{"formula": "fluorinated (001) surface of monoclinic HfO2 with a bridging F coverage of 7.6 nm⁻²", "case": "F atom (bonded to 2 Hf of the surface) of reacted F2 (split into 2 × F (on Hf)), adsorption density 0.95 nm⁻²", "xc": "r²SCAN+rVV10", "remark": "one of several forms of this termination; the surface is metastable, as it has a lower form; other products may be lower", "distance from F to the nearest surface Hf atom [Å]": 2.09, "d_max(F–Hf) to the surface [Å]": 2.13, "z coordinate relative to the highest non-hydrogen atom of the slab without adsorbate [Å]": -0.1}